Simulation summary

At the r²SCAN level, C diffusion along the Σ9 (111)/(-1-15)[1-10] asymmetric tilt grain boundary in fcc Cu (remark: this method missed its lab check; metastable, as the host can rebuild around the defect) shows an activation energy for diffusion along [1-10] (including any defect formation energy) of 0.41 eV, an activation energy for diffusion along [11-2] (including any defect formation energy) of 1.70 eV, a change in diffusion activation energy from bulk to boundary (direction of lowest activation energy) of -0.75 eV and a Qgb,min − Q_bulk + E_seg of -1.42 eV.

At the HSE06 on r2SCAN geometries level, an O atom (bonded to 1 Ga and 2 Zn; 3.18 Å from the defect) at an O vacancy holding one H (charge -1; as H on metal; the missing O was bonded to 1 Ga and 2 Zn; nearest metals Ga at 1.7 Å, Zn at 2.0 Å, Zn at 2.3 Å, Zn at 2.8 Å and Ga at 3.6 Å) in amorphous GaZnO_x (Ga/Zn = 1/1) (remark: such values missed their lab check; a learned potential made the glass; it may ionize in a larger cell; metals trap two of the electrons) shows a nuclear quadrupole coupling constant C_Q of ¹⁷O of 5.17 MHz.